Simulation summary

Task: estimate the a search for hops corrected in HSE06 (with a learned potential, which alone relaxed some or all structures) result for Li6Sn2O7 (P-1) (ion: Li, by: vacancy, directions: 1).
Answer: activation energy for lithium migration by the vacancy mechanism along the most favourable path, calculated with HSE06 0.87 eV